(101)-oriented alpha-cristobalite SiO2 with a silanol number of 4.9 OH/nm2 (all single silanols), reaction O-Ti(OMe)3* + H2O → O-Ti(OH)(OMe)2* + MeOH (co-reactant's ligand exchange; following O-H* + Ti(OMe)4 → O-Ti(OMe)3* + MeOH; the grafted Ti is bonded to one O and one OH of the surface), slab area 1.63 nm² per cell by transition-state theory on HSE06-D3(BJ)//r²SCAN+rVV10 with a ωB97M-V cluster correction (remark: r2SCAN+rVV10 missed its lab check on barriers; the products lie above the transition state) → base-10 log of the elementary-step rate constant, in s⁻¹, from the adsorbed initial state at 400 °C 9.2